We ran PET-MAD-S 1.6 (machine-learned potential) on the (100) surface of BaPtGa3 [I4mm] (8.9 Å film) and found that its surface energy is 0.83 J/m².

We ran r2SCAN+SOC on a (001) slab of titanium niobium carbide (TiNb4C4) [I4/m] (film thickness 6.7 Å) and found that its surface energy is 1.80 J/m².

We ran r2SCAN+SOC on a (101) slab of Sc-Zr-Pd compound Sc4ZrPd5 [P4/mmm] (film thickness 9.5 Å) (remark: doubtful: it includes the strain energy of another functional's geometry) and found that its surface energy is 1.67 J/m².

When a (100) slab of aluminum tin sulfide (AlSnS2) [I4/mcm] (film thickness 7.8 Å) is calculated with HSE06 hybrid DFT (remark: doubtful: it includes the strain energy of another functional's geometry), the surface energy is 0.09 J/m².

We ran GGA-PBEsol on a (110) slab of Zn-Al compound ZnAl3 [P4/mmm] (film thickness 8.0 Å) and found that its surface energy is 1.08 J/m².

We ran DFT-LDA on the (001) surface of YP5 [P21/m] (15.5 Å film) (remark: doubtful: it includes the strain energy of another functional's geometry) and found that its surface energy is 1.53 J/m².

We ran HSE06 hybrid DFT on a (110) slab of rock-salt PbPo (film thickness 9.3 Å) (remark: doubtful: it includes the strain energy of another functional's geometry) and found that its surface energy is 0.21 J/m².

When a (11-20) slab of ordered RhZn2Ge0.5Si0.5 [P-6m2] (film thickness 6.1 Å) is calculated with r2SCAN+SOC (remark: doubtful: it includes the strain energy of another functional's geometry), the surface energy is 1.38 J/m².

We ran HSE06 hybrid DFT on a (001) slab of Sr-Pd-In compound Sr2Pd2In3 [C2/m] (film thickness 7.0 Å) (remark: doubtful: it includes the strain energy of another functional's geometry) and found that its surface energy is 0.92 J/m².

When a (100) slab of B5N4P [I-4] (film thickness 6.0 Å) is calculated with PET-OMAD-S (machine-learned potential), the surface energy is 2.82 J/m².

We ran r2SCAN meta-GGA on the (010) surface of GeS2 [Fdd2] (20.7 Å film) and found that its surface energy is 0.30 J/m².

When a (11-20) slab of sodium nitride (NaN3) [R-3m] (film thickness 10.9 Å) is calculated with GGA-PBEsol, the surface energy is 0.21 J/m².